Simulation summary

Calculations on In2GaAlSb4 in I-4 with r²SCAN+SOC yield a volume per atom of 32.0 Å3/atom.
With PBEsol, we obtain for Rb2H4SeSI2 in Pmm2, orthorhombic a volume per atom of 31.4 Å3/atom.
With r²SCAN, we obtain for ZnIn3PSe4 in P1 a volume per atom of 27.3 Å3/atom.
Calculations on GeSiC in Imm2 (+3% uniaxial strain along [100]) with r²SCAN yield a volume per atom of 14.5 Å3/atom.